Calculations on Ba₂TiS₄ (Pnma, orthorhombic) with r2SCAN+rVV10 yield a shear modulus G of 17 GPa and a Young's modulus of 44 GPa.
Calculations on CoSnAs (P2₁/c, monoclinic) with r2SCAN+rVV10 yield an elongation of the equilibrium crystal habit of 1.13, a flatness of the equilibrium crystal habit of 1.097, an area fraction of the dominant facet family in the Wulff shape of 28 %, a mean surface energy of the equilibrium morphology of 1.14 J/m², a 5 nm particle formation energy of 0.059 eV/atom and a sphericity of the Wulff shape of 0.92.